Heusler TaNi2Ga was studied in HSE06, where its mean density of states in a window of roughly ±0.2 eV centred on EF equals 0.344 states/eV per atom and its Fermi velocity averaged over the Fermi surface equals 5.439 10⁵ m/s. The (100) surface of ScPdCu (No. 63) (8.5 Å thick) was studied in TASK, where its mean density of states in a window of roughly ±0.2 eV centred on EF equals 0.538 states/eV per atom. The (10-10) surface of GdPt2In (No. 194) (3.9 Å thick) was studied in HISS, where its mean density of states in a window of roughly ±0.2 eV centred on EF equals 0.461 states/eV per atom and its maximum site-projected spin moment equals 7.098 μB. platinum monoboride (No. 139) was studied in TM, where its mean density of states in a window of roughly ±0.2 eV centred on EF equals 0.095 states/eV per atom.